formula; space group; theory; magnetic moment [μB per atom]
F6FeIr; R-3; r2SCAN; 0.00
Mn8FeGe; P21; r2SCAN; 0.88
Al2Pt4Y; P42/mnm; PBE; 0.00
LiAlTe2; Pna21; HSE06; 0.00